Calculated properties

interstitial H in amorphous In-W-Zn oxide (In:W:Zn = 3:1:2), charge -1, as a hydroxyl whose O is bonded to Zn at 1.97 Å, In at 2.15 Å, with the next O 2.02 Å from H / r2SCAN meta-GGA (remark: a learned potential made the glass; this method's wavenumbers just missed their lab check) / harmonic O-H stretching frequency: 3503 1/cm / length of the O–H bond: 0.978 angstrom / net atomic charge of H from Bader analysis: 0.60 e
interstitial H in amorphous In-Ga-Mg-O with an In:Ga:Mg atomic ratio of 1:1:1, charge +1, as a hydroxyl whose O is bonded to Mg at 2.10 Å, In at 2.12 Å, Mg at 2.34 Å, with the next O 1.9 Å from H / r2SCAN meta-GGA (remark: a learned potential made the glass; this method's wavenumbers just missed their lab check) / harmonic O-H stretching frequency: 3418 1/cm / length of the O–H bond: 0.982 angstrom / net atomic charge of H from Bader analysis: 0.59 e